With HISS+SOC, we obtain for the (11-20) surface of Cs2S3TeY2 (P3m1, no. 156) (6.2 Å thick) an electron affinity of 1.64 eV.

With LDA, we obtain for a sheet of Hf2S3Se (P21/m) (3 layers) an electron affinity of 5.43 eV.

Calculations on the (1 0 0) surface of F3Li2Rb (I4/mmm, no. 139) (5.8 Å thick) with HISS yield an electron affinity of 0.74 eV.

Calculations on the (1 0 0) surface of AlGa2N2P (Imm2, no. 44) (6.8 Å thick) with GGA-PBEsol yield an electron affinity of 3.77 eV.